Simulation summary

Calculations on a TiCrIn$_{2}$F$_{8}$(010) slab (P-1, triclinic) (terminated by half a layer of In over 2 F) with r2SCAN+U+rVV10 yield a surface energy per unit area of 0.28 J m⁻². With HSE06 hybrid DFT, we obtain for an Ag$_{2}$GeO$_{3}$(110) slab (Cmc2$_{1}$, orthorhombic) (terminated by Ag over O, from the bulk band edges) an EA of 5.80 eV.